Simulation summary

According to HSEsol, Y3ZnAl2 [P4/mmm] has an electronic DOS in a window of about ±0.4 eV centered on the Fermi energy of 0.409 states/eV per atom.
At the r2SCAN+rVV10 level, Zn substituting for Si in B20 NiSi [P213] (1 in 16) (remark: doubtful: the average over energy may be far from the value at the Fermi level itself, and can even change the other way) shows an electronic DOS in a window of about ±0.4 eV centered on the Fermi energy of 0.289 states/eV per atom.
According to r2SCAN+rVV10, the W_Ti× defect (14-fold site) in orthorhombic Ti₃W [No. 63] (32-atom cell) has an electronic DOS in a window of about ±0.4 eV centered on the Fermi energy of 1.364 states/eV per atom.
According to DFT (PBEsol), the S_Cl defect in melanothallite (Cu₂OCl₂) (12.5% S) has an electronic DOS in a window of about ±0.4 eV centered on the Fermi energy of 0.609 states/eV per atom.